First-principles data

At the PBE0 level, a neutral missing hydrogen atom (site 2 of 2) in Mg3CdH5F3 [Amm2] (cell size N_atoms = 24) (remark: doubtful) shows a theoretical largest energy gap near the Fermi level of 1.835 eV.
At the MACE-MPA-0 (machine-learned potential) level, Hf3Sn3O2 [P-62m] shows a cell volume per atom of 20.1 Å³/atom.
At the PBE level, the (010) surface of SnGe [Imm2] (6.6 Å film, hydrogen-capped) shows a theoretical minimum direct band gap of 0.956 eV.
At the r2SCAN level, a neutral missing germanium atom in a sheet of GeBi2Te4 (28-atom simulation cell, biaxially strained in-plane by +1%, relative to the pure elements) (remark: doubtful: it includes the strain energy of another functional's geometry) shows a formation energy E_f of 1.20 eV.